Calculated properties

crystal, space group, system, theory, formation energy per atom [eV atom⁻¹]
hexagonal (H3O)VBr3, "P63, hexagonal", -, r2SCAN+U, -0.97
tetragonal Zr2Zn, "I4/mmm, tetragonal", -, r²SCAN, -0.20
orthorhombic CsRbNiO3, "Ama2, orthorhombic", -, r²SCAN, -1.21
tetragonal SrRu2Si2, "I4/mmm, tetragonal", without spin polarization, r²SCAN, -0.74
triclinic Ti3Se3SCl4, "P1, triclinic", -, HSEsol, -1.50
L21 Au2ZrIn, -, -, r²SCAN, -0.52
LaMg3Sb3, R-3, -, r2SCAN+rVV10, -0.79
tetragonal Cs5HoTe4, "I41/amd, tetragonal", -, GGA-PBE, -0.99
orthorhombic Y2NiPt, "Pmc21, orthorhombic", -, r²SCAN, -0.87
cubic Cs2KIrF6, "Fm-3m, cubic", -, r²SCAN, -2.55
monoclinic CuCo2FeS4, "C2, monoclinic", -, r²SCAN, -0.51
cubic Cs2NaLuF6, "Fm-3m, cubic", -, GGA-PBE, -3.30